| Crystal | Functional | Remark | Acceptor transition level relative to the VBM [eV] |
|---|---|---|---|
| Al-doped 4H-SiC (10^19.2 cm⁻³) grown at 1525 °C with an anion share of 0.8 | HSE06 with charged-cell correction | - | 0.213 |
| GeO₂ grown in a hydrogen ambient (10^0 bar, 900 °C, anion share 1) with Al at a doping level of 10^18.5 cm⁻³ | VASP (PBEsol with hybrid band edges) | hydrogen from H2 or its compound with the anion, whichever gives it the lower chemical potential | 0.313 |